According to r²SCAN, Co at the Cu Σ11 (332) symmetric tilt GB with [11̄0] tilt axis (fcc) (solute at its minimum-energy site, area per solute 1.20 nm²) has a nearest Cu neighbour distance from the Co solute of 2.49 Å, a Bader charge of solute Co of 0.19 e, an on-site moment of the Co solute by Hirshfeld population analysis of 1.84 μ_B and a Voronoi cell volume of the Co solute of 11.5 Å³.